First-principles data

an N vacancy with added O near the interface of Al2SiO5 on GaN(0001), 1.5 Å into the GaN from interface 1, the Ga face, (0001), of GaN against Al2SiO5 / r²SCAN (remark: one site in one model; the defect moves or rebonds away from this site; includes a wider rearrangement of the stack; not checked against measurements) / passivation reaction energy Er (products minus reactants) using O2 molecules as the reference, with the Fermi level halfway between the GaN band edges: -3.53 eV / passivation reaction energy (negative if exothermic) from H2O, releasing H2 (Fermi level at mid-gap of GaN): -1.04 eV
V_N–O complex near the HfO2/GaN(0001) interface, interface 1 (HfO2 on Ga-polar GaN(0001)), 1.5 Å into the GaN / HSE06 (remark: one site in one model; the defect moves or rebonds away from this site; includes a wider rearrangement of the stack; not checked against measurements) / passivation reaction energy Er (products minus reactants) using O2 molecules as the reference, with the Fermi level halfway between the GaN band edges: -3.06 eV / passivation reaction energy (negative if exothermic) from H2O, releasing H2 (Fermi level at mid-gap of GaN): -0.45 eV